Simulation summary

Task: estimate the r²SCAN result for Li16Cu5Ge5Te3 (R3m).
Answer: net magnetic moment μ 0.00 μB per atom